DFT-r2SCAN run on La-Sc-Pt-Ga compound LaScPt2Ga2 (P-3m1) finished: interband ε2 (3 eV) = 13, interband ε2 (5 eV) = 8.5
r2SCAN+rVV10 run on La3YTe6 (Pnnm) finished: electron mass (along c) = 0.29 m_e, electron mass (along b) = 0.46 m_e, electron mass (along a) = 0.61 m_e
DFT-r2SCAN run on La-Ni-Ga compound La2Ni3Ga (Fmmm) finished: electrons per atom (filled shells, La 5d) = 2.3, band centre from the Fermi level (filled shells, La 5d) = -2.20 eV, electrons per atom (filled shells, La 4f) = 0.2, band centre from the Fermi level (filled shells, La 4f) = -1.55 eV, electrons per atom (filled shells, Ni 3d) = 8.9, band centre from the Fermi level (filled shells, Ni 3d) = -1.73 eV
r2SCAN+U run on Cu2Te2O5Br2 (P-4) finished: electrons per atom (filled shells, Cu 3d) = 9.3, band centre from the valence band top (filled shells, Cu 3d) = -3.63 eV, electrons per atom (filled shells, Te 5s) = 1.4, band centre from the valence band top (filled shells, Te 5s) = -8.77 eV, electrons per atom (filled shells, Te 5p) = 1.9, band centre from the valence band top (filled shells, Te 5p) = -4.82 eV
DFT-r2SCAN run on hexagonal elpasolite Cs2NaGaF6 finished: gap slope with pressure = 137 meV/GPa, theoretical gap slope with log volume = -5.45 eV, theoretical least direct gap slope with log volume = -5.83 eV, hydrostatic bulk modulus = 39.8 GPa
DFT-r2SCAN run on Sc-Co-Sn compound ScCo2Sn2 (Pmmn) finished: volume = 17.6 Å³ per atom
DFT-r2SCAN run on Sc-Zn-Al compound ScZn4Al (C2/m) finished: bulk modulus = 89 GPa
r2SCAN+rVV10 run on calcium gold bismuth oxide Ca4AuBiO (I4mm) finished: theoretical band gap with spin-orbit coupling = 0.00 eV